Computed values

According to vdW-DF-C09, Zr4HfVN6 (C2/m) has a N(E) within ~0.4 eV of E<sub>F</sub> of 0.386 states/eV per atom.
According to HSE06, Ti<sub>2</sub>IrCo (No. 166) has a N(E) within ~0.4 eV of E<sub>F</sub> of 0.320 states/eV per atom and a max. atomic spin moment m<sub>s</sub> of 1.894 μ_B.
According to PBEsol, YTaN2 (P3m1) (P3m1 order with 38% unlike pairs) has a N(E) within ~0.4 eV of E<sub>F</sub> of 0.192 states/eV per atom and an energy difference ΔE with respect to the P63/mmc ordered configuration of 110.7 meV per atom.
According to SOGGA11, Sr<sub>2</sub>Mn<sub>3</sub>Bi<sub>2</sub>O<sub>2</sub> (No. 139) (NSP calculation) has a N(E) within ~0.4 eV of E<sub>F</sub> of 1.133 states/eV per atom.
According to HSEsol+SOC, Pd6CuAuIn2 (P-1) (+1.6% biaxial strain in the (001) plane, other dimensions held) has a N(E) within ~0.4 eV of E<sub>F</sub> of 0.291 states/eV per atom.
According to LDA, RuCo<sub>3</sub>Si<sub>8</sub> (No. 65) has a N(E) within ~0.4 eV of E<sub>F</sub> of 0.413 states/eV per atom.
According to rMS-RPBEl, Sn<sub>2</sub>In<sub>2</sub>Te<sub>5</sub> (No. 164) (P-3m1 configuration, 29% heteroatomic pairs) has a N(E) within ~0.4 eV of E<sub>F</sub> of 0.314 states/eV per atom.
According to HSE06, AgAuIn4 (Amm2) has a N(E) within ~0.4 eV of E<sub>F</sub> of 0.298 states/eV per atom.
According to TM, Ge<sub>3</sub>Bi<sub>2</sub>Se<sub>3</sub>Te<sub>3</sub> (No. 160) has a N(E) within ~0.4 eV of E<sub>F</sub> of 0.163 states/eV per atom.
At the OFR2 level, Pt<sub>3</sub>Tl<sub>7</sub> (No. 229) (remark: doubtful) shows a N(E) within ~0.4 eV of E<sub>F</sub> of 0.352 states/eV per atom.
According to r2SCAN, Hf<sub>9</sub>Co<sub>11</sub> (No. 87) has a N(E) within ~0.4 eV of E<sub>F</sub> of 0.709 states/eV per atom.
At the PBEsol level, Ti<sub>3</sub>W<sub>3</sub>Al<sub>2</sub>C<sub>4</sub> (No. 156) shows a N(E) within ~0.4 eV of E<sub>F</sub> of 0.380 states/eV per atom.
At the HSE06 level, Ti<sub>3</sub>GaN<sub>2</sub> (No. 194) shows a N(E) within ~0.4 eV of E<sub>F</sub> of 0.383 states/eV per atom.
At the r2SCAN+rVV10 level, Pb<sub>3</sub>Nb<sub>2</sub>HfO<sub>9</sub> (No. 164) shows a N(E) within ~0.4 eV of E<sub>F</sub> of 0.337 states/eV per atom.
According to MGGAC, Ta<sub>2</sub>Cr<sub>2</sub>AlC<sub>3</sub> (No. 194) (+0.5% (0001) biaxial strain) has a N(E) within ~0.4 eV of E<sub>F</sub> of 0.228 states/eV per atom, a spin polarization around the Fermi energy of -12.56 % and a max. atomic spin moment m<sub>s</sub> of 1.912 μ_B.
At the r2SCAN level, Ti<sub>2</sub>NbCu<sub>12</sub> (No. 87) (P = 10 GPa) shows a N(E) within ~0.4 eV of E<sub>F</sub> of 0.509 states/eV per atom.